Computed values

- clean, distorted cubic TaN(100) surface, Xe atom (bonded to Ta of the surface) of reacted XeF2 (split into Xe (on Ta) and 2 × F (on Ta)), coverage 0.65 per nm²: r2SCAN ΔSCF on r2SCAN+rVV10 geometries (remark: its lab check passed, but had no case like this; the thin slab distorts; the surface is metastable, as it has a lower form; the slab is probably too thin, so it may be 0.4 eV off; other products may be lower) core-level Xe 3d5/2 binding energy (from the Fermi level, calibrated to one measured line) 671.44 eV
- uncovered (110) face of molybdenum, Xe atom (bonded to Mo of the surface) of reacted XeF2 (split into Xe (on Mo) and 2 × F (on Mo)), coverage 0.89 per nm²: r2SCAN ΔSCF on r2SCAN+rVV10 geometries (remark: its lab check passed, but had no case like this; other products may be lower) core-level Xe 3d5/2 binding energy (from the Fermi level, calibrated to one measured line) 670.60 eV